α-cristobalite SiO2(101) with 4.9 single silanols per nm², band of the antisymmetric N-C stretch of CH2 bonded to C and N (mixed with the rock of CH3 bonded to C; one mode per cell) at the reacting site after the step O-H* + SiMe3(NEt2) → O-SiMe2(NEt2)* + CH4, 1.6 nm² cell by DFT-PBEsol (remark: such values missed their lab check in r2SCAN+rVV10; the product may have lower forms) → harmonic normal-mode frequency 1133 1/cm
otherwise H-covered Si(001)-2×1, band of the symmetric Si-H stretch of SiH3 bonded to Ge (one mode per cell) at the reacting site after the step SiH3CH3(g) → SiH3* + CH3* (at the two atoms of one dimer (bare Si and bare Ge)), 2.4 nm² cell by rev-vdW-DF2 (remark: the product may have lower forms) → harmonic normal-mode frequency 2126 1/cm